orthorhombic MnFe4Pt3Pd4 (Pmmm) by MACE-MPA-0 (machine-learned potential) (remark: not the ground state) → shear modulus (Hill average) 76.70 GPa, Young's modulus (Hill average) 201.3 GPa, Poisson's ratio (Hill average) 0.313, longitudinal speed of sound in a polycrystal 4.786 km/s, transverse speed of sound in a polycrystal 2.499 km/s, elastic Debye temperature 341.1 K
monoclinic Zr4Pd3Au (Pm) by MACE-MPA-0 (machine-learned potential) → shear modulus (Hill average) 26.79 GPa, Young's modulus (Hill average) 74.38 GPa, Poisson's ratio (Hill average) 0.388, longitudinal speed of sound in a polycrystal 3.955 km/s, transverse speed of sound in a polycrystal 1.692 km/s, elastic Debye temperature 211.4 K
Pb3CdS4 (R-3m) by PET-OMAD-S (machine-learned potential) → shear modulus (Hill average) 23.52 GPa, Young's modulus (Hill average) 62.34 GPa, elastic constant C11 84.82 GPa, elastic constant C12 44.70 GPa, elastic constant C13 47.96 GPa, elastic constant C33 84.90 GPa
MnPd5Ni6 (Pmm2) by MACE-MPA-0 (machine-learned potential) → shear modulus (Hill average) 48.74 GPa, Young's modulus (Hill average) 133.1 GPa, Poisson's ratio (Hill average) 0.365, longitudinal speed of sound in a polycrystal 4.824 km/s, transverse speed of sound in a polycrystal 2.221 km/s, elastic Debye temperature 315.6 K
tetragonal Co8Pt (I4/mmm) by EAM (force field) → shear modulus (Hill average) 56.61 GPa, Young's modulus (Hill average) 153.7 GPa, elastic constant C11 282.8 GPa, elastic constant C12 95.06 GPa, elastic constant C13 161.9 GPa, elastic constant C33 215.9 GPa
trigonal K2AgCoCl6 (P-3m1) by PET-OMat-S (machine-learned potential) → shear modulus (Hill average) 4.30 GPa, Young's modulus (Hill average) 11.48 GPa, elastic constant C11 21.54 GPa, elastic constant C12 8.41 GPa, elastic constant C13 3.10 GPa, elastic constant C33 32.46 GPa
Ti3Si (Pm-3n) by PET-OMat-S (machine-learned potential) → shear modulus (Hill average) 51.64 GPa, Young's modulus (Hill average) 135.4 GPa, elastic constant C11 200.3 GPa, elastic constant C12 79.16 GPa, elastic constant C44 46.42 GPa, Poisson's ratio (Hill average) 0.311
cubic La3TiO (Pm-3m) by SevenNet-0 (machine-learned potential) → shear modulus (Hill average) 13.48 GPa, Young's modulus (Hill average) 37.19 GPa, elastic constant C11 67.37 GPa, elastic constant C12 43.49 GPa, elastic constant C44 14.62 GPa, highest zone-centre vibration of the computed cell 129.8 cm⁻¹
monoclinic CdZn5STe3Se2 (Pm) by PET-OMat-S (machine-learned potential) → shear modulus (Hill average) 22.18 GPa, Young's modulus (Hill average) 57.54 GPa, Poisson's ratio (Hill average) 0.297, longitudinal speed of sound in a polycrystal 3.841 km/s, transverse speed of sound in a polycrystal 2.063 km/s, elastic Debye temperature 229.0 K
tetragonal Sr2CuFeO3Se (P4/nmm) by PET-OMat-S (machine-learned potential) → shear modulus (Hill average) 40.96 GPa, Young's modulus (Hill average) 105.9 GPa, elastic constant C11 150.0 GPa, elastic constant C12 77.56 GPa, elastic constant C13 54.02 GPa, elastic constant C33 110.4 GPa
orthorhombic In3SiN (Cmcm) by MACE-MPA-0 (machine-learned potential) → shear modulus (Hill average) 11.45 GPa, Young's modulus (Hill average) 32.22 GPa, Poisson's ratio (Hill average) 0.407, longitudinal speed of sound in a polycrystal 3.312 km/s, transverse speed of sound in a polycrystal 1.308 km/s, elastic Debye temperature 164.9 K
tetragonal HfNb5MoN7 (I4mm) by MACE-MPA-0 (machine-learned potential) → shear modulus (Hill average) 108.7 GPa, Young's modulus (Hill average) 291.3 GPa, elastic constant C11 476.8 GPa, elastic constant C12 295.8 GPa, elastic constant C13 206.6 GPa, elastic constant C33 402.2 GPa